Q: What does r2SCAN+rVV10 give for C2H8N4O4Se (P-1)?
A: The energy above hull is 121 meV/atom, the cohesive energy is 4.15 eV/atom and the density is 2.18 g/cm³.